Simulation summary

compound  case  method  remark  oxygen 1s ionisation energy referred to the vacuum level and calibrated against one measured line [eV]  EB(O 1s) − EB(substrate O 1s) [eV]
α-quartz SiO2(0001) with a geminal silanol density of 9.7 nm⁻²  surface O atom (bonded to H and Si; accepting an H bond from O, donating an H bond to O; 0.3 Å below the surface's top heavy atom; one of 14 alike)  HSE06 ΔSCF on r2SCAN+rVV10 geometries  its lab check passed, but had no case like this  538.30  0.31